First-principles data

Q: What does LAK on r2SCAN geometries give for an In atom (neighbours O at 2.06, 2.07, 2.10, 2.16 and 2.21 Å; nearest metal Ga at 2.99 Å; 2.66 Å from the defect) at an O vacancy (charge +1; the missing O was bonded to 2 In, 1 Ga and 1 Zn; nearest metals Zn at 1.7 Å, Ga at 1.9 Å, In at 2.3 Å, In at 2.7 Å and Zn at 3.8 Å) in low-density a-InGaZnO4 (ρ = 5.53 g/cm³) (remark: not checked against measurements; a learned potential made the glass; the isotropic part lacks core polarization; this form is never the stable one in HSE06)?
A: The ¹¹⁵In Fermi contact hyperfine coupling is -71.3 MHz, the ¹¹⁵In A-tensor principal value (smallest by absolute value) is -63.6 MHz, the second-strongest principal hyperfine coupling to the indium-115 nucleus is -74.5 MHz and the principal value of A(¹¹⁵In) with the largest magnitude is -75.8 MHz.